Simulation summary

DFT-r2SCAN predicts that Ba₂Au₃InGe₄ (barium gold indium germanide) in No. 115 has a Ba 5d partial density of states at the Fermi level per eV per Ba atom of 0.31, an Au 5d partial density of states at the Fermi level per eV per Au atom of 0.12, an In 5s partial density of states at the Fermi level per eV per In atom of 0.066, an In 5p partial density of states at the Fermi level per eV per In atom of 0.15, a Ge 4s partial density of states at the Fermi level per eV per Ge atom of 0.036 and a Ge 4p partial density of states at the Fermi level per eV per Ge atom of 0.43.

r2SCAN+rVV10 predicts that TaWSe4 in P-6m2 has a Ta 5d partial density of states at the Fermi level per eV per Ta atom of 1.01, a W 5d partial density of states at the Fermi level per eV per W atom of 0.089 and a Se 4p partial density of states at the Fermi level per eV per Se atom of 0.092.